Simulation summary

At the rVV10 level, La4Te3SeCl4 in Fmm2 (remark: doubtful: the cell and its end members may not have kept one structure) shows a formation energy referenced to the Pmmn phases of LaSeCl and LaTeCl of 11.61 meV atom⁻¹.